Calculated properties

Compound	Space group	Method	Remark	Mixing energy relative to CsTaP2O8 and CsTaAs2O8 in the C2/m structure [meV atom⁻¹]
CsTaAsPO8	Cm, #8	HSE06	doubtful: the cell and its end members may not have kept one structure	5.554